When Li2YScTe4 in P2/m is calculated with r²SCAN+rVV10, the nearest neighbours (Sc–Te) is 2.95 Å, the nearest neighbours (Li–Te) is 2.96 Å and the nearest neighbours (Y–Te) is 3.05 Å.
When Sr3Hg2P4 in C2/m is calculated with r²SCAN+rVV10, the nearest neighbours (P–P) is 2.23 Å, the nearest neighbours (Hg–P) is 2.61 Å and the nearest neighbours (Sr–P) is 3.09 Å.